Computed values

Calculations on wurtzite InN(10-10) surface in P63mc with r²SCAN+rVV10 yield an ionization potential of 5.27 eV.

With r²SCAN+rVV10, we obtain for In3MgAs3Te(11-20) surface in R3m an ionization potential of 5.24 eV.

With r2SCAN, we obtain for RuTiLa2O6(11-2) surface in P21/c an ionization potential of 3.99 eV.

Calculations on the (101) surface of CuScS2 in C2/m with r2SCAN yield an ionization potential of 4.94 eV.

With r2SCAN, we obtain for Sn2Ba5O9(001) surface in I4/mmm an ionization potential of 3.71 eV.

With r²SCAN+rVV10, we obtain for the (010) surface of KThCuPo3 in Cmcm an ionization potential of 3.24 eV.

With r²SCAN+rVV10, we obtain for tetragonal ZrOS(001) surface in P4/nmm an ionization potential of 6.98 eV.

With r2SCAN, we obtain for the (100) surface of AcAlN2 in P21/c an ionization potential of 2.30 eV.

With r2SCAN, we obtain for the (101) surface of KAgMgSnO4 in P21/c an ionization potential of 4.37 eV.

With r²SCAN+rVV10, we obtain for In6AsP5(031) surface in C222 an ionization potential of 5.36 eV.

Calculations on the (0001) surface of α-Sr3(PO4)2 in R-3m with r2SCAN yield an ionization potential of 4.60 eV.

With r2SCAN, we obtain for AlBeF5(101) surface in Pnma an ionization potential of 9.75 eV.

With r²SCAN+rVV10, we obtain for SnZn2MgPN5(10-2) surface in P21 an ionization potential of 4.83 eV.

With r2SCAN, we obtain for AlKAs4(013) surface in Pnma an ionization potential of 3.80 eV.

Calculations on layered perovskite Ti3La2K2O10(001) surface with r²SCAN+U+rVV10 yield an ionization potential of 4.35 eV.

With r²SCAN+D4, we obtain for Ge3P2Se3(11-20) surface in R3m an ionization potential of 4.88 eV.

Calculations on Y3AsS3(100) surface in I4132 with r2SCAN yield an ionization potential of 4.85 eV.

Calculations on Ca2Ba2RbH9(11-23) surface in R-3m with r²SCAN+rVV10 yield an ionization potential of 4.51 eV.

With r²SCAN+rVV10, we obtain for the (001) surface of KPtVS4 in P42/mnm an ionization potential of 4.35 eV.

With r2SCAN, we obtain for Hf2PaO2N3(010) surface in Cmcm an ionization potential of 5.74 eV.

Calculations on Zr5Cs4O12(0001) surface in P-3m1 with r²SCAN+rVV10 yield an ionization potential of 4.04 eV.

With r2SCAN, we obtain for Be2CaAs2(01-11) surface in P-3m1 an ionization potential of 3.87 eV.

Calculations on BeP2O6(110) surface in C2/m with r²SCAN+rVV10 yield an ionization potential of 8.91 eV.

With r²SCAN+rVV10, we obtain for MgCu2I4(101) surface in I-42m an ionization potential of 5.53 eV.